## gaseous PtCl3, name: platinum trichloride
binary-encounter-Bethe (BEB) theory on G0W0 levels//ωB97X-D3(BJ) results
remark: not checked against measurements
total EI cross section (100 eV): 15.7 Å²
total EI cross section (200 eV): 12.3 Å²
total EI cross section (500 eV): 7.21 Å²
total EI cross section (1000 eV): 4.36 Å²

## clean W(110) surface, band of the rock of CH3 bonded to Si (mixed with the rock of CH3 bonded to Si and W; the lower in wavenumber of 2 such; one mode per cell) at the reacting site after the step SiMe3(NMe2) → SiMe3* + NMe2*, computational cell 1.1 nm² in area
PBEsol results
remark: such values missed their lab check in r2SCAN+rVV10; the product may have lower forms
ω_harm: 696 cm^-1

## substrate-free SnO2 film (tetragonal rutile, P42/mnm) with (110) orientation and 4 layers of cations, cell: 2×1, cell area: 43 Å², NH3 uptake: 2 per face per cell
LDA on r²SCAN+rVV10 geometries results
remark: not checked against measurements; sensitive to the arrangement of H
magnitude of the vacuum potential step across the slab: 0.00 eV

## MgZnO2 [Pmc21], Ir on Mg's site, an ordered alloy
r²SCAN with HSE06 band edges results
remark: spin-orbit coupling matters here, and is left out; less sure for a partly filled d or f shell; the host's gap may be too narrow
(2+/1+) CTL above the VBM: 1.72 eV
(2+/1+) CTL below the CBM: 2.15 eV
(1+/0) CTL above the VBM: 2.66 eV
(1+/0) CTL below the CBM: 1.20 eV
(0/1−) CTL above the VBM: 3.72 eV
(0/1−) CTL below the CBM: 0.14 eV

## (101) surface of α-cristobalite SiO2 with 4.9 Q³ silanols/nm², band of the Ru-O stretch of OH bonded to Ru (one mode per cell) at the reacting site after the step O-Ru(C5H5)* + H2O → O-Ru(OH)* + CpH (earlier: RuCp2 binds at O-H and loses Cp as CpH), computational cell 1.6 nm² in area
rev-vdW-DF2 results
remark: not checked against measurements; the product may have lower forms; less sure, as it couples to atoms that were held
integrated IR absorption intensity per cell, polarised along the surface normal: 26 km/mol

## monoclinic HfO2 [P21/c], Si on Hf's site next to interstitial Cu, charge +2, spin 1/2, about C1 symmetry, nucleus: Hf with 7 O at 2.04 to 2.26 Å, 3.97 Å from the atom with the most spin
DD-PBE0 on HSE06 geometries results
Voronoi spin population of the atom: 0.003 electrons

## amorphous phase of InGaZnO4, reaction Ga-O + HBr → Ga-Br + H-O of one molecule with one Ga-O bond, lowest located in a site search for this bond type
PBE0-D3(BJ) on r²SCAN+rVV10 geometries results
remark: the same calculation in r2SCAN+rVV10 missed its lab check on reaction energies; a learned potential made the glass; the search is unsure in glasses with a metal; includes a lasting rearrangement of the glass
energy change on reaction, starting from the free gas and the gas-free glass (negative when favoured): -0.64 eV

## NbAl3 [I4/mmm], solute La atoms, element-rich limits at μi = μi(pure element) or where a vacancy formation energy reaches zero, other compounds neglected
optB86b-vdW on r²SCAN geometries results
remark: the same calculation in r2SCAN missed its lab check
equilibrium activation energy for diffusion by the Al vacancy mechanism, relative to its most stable site (Nb-rich limit): 2.94 eV
Q (V_Al mechanism, equilibrium, Al-rich, from the most stable site): 5.46 eV

## P diffusion along the (11-21)[1-100] symmetric tilt grain boundary in hcp Ru
r2SCAN results
remark: this method missed its lab check
Em of the substitutional P–Ru vacancy pair along [1-100]: 1.50 eV
Em of the substitutional P–Ru vacancy pair along [11-2-6]: 1.58 eV
Em of the P interstitial/interstitialcy along [1-100]: 1.01 eV
Em of the P interstitial/interstitialcy along [11-2-6]: 1.11 eV

## freestanding (111)-oriented cubic Fm-3m ZrO2 thin film with a thickness of 5 cation layers, surface oxygen replaced by fluorine (2 F per O), 2 O exchanged per side per 45 Å²
one-shot HSE06 on r²SCAN+rVV10 orbitals and geometries results
remark: not checked against measurements
bulk energy difference ΔE, parent phase minus monoclinic (P21/c) phase: 174.4 meV per cation

## the gas-phase dissociative electron attachment e⁻ + Nb(O)HEt2 → NbHEt2 + O⁻
CCSD(T)//ωB97X-D3(BJ) results
remark: not checked against measurements; some of this molecule's thresholds have a large triples correction
thermodynamic threshold (T = 0 K): 6.55 eV

## transition state of the gas-phase oxygen transfer Cu(hfac) + N2O → CuO(hfac) + N2, singlet path; hfac: hexafluoroacetylacetonate
ωB97X-D3(BJ) results
remark: spin-contaminated
breaking nitrogen–oxygen bond distance: 1.51 Å
MBO of the breaking N–O bond: 0.64
incipient Cu–O bond distance: 1.79 Å
Mayer bond order of the incipient Cu···O bond: 0.94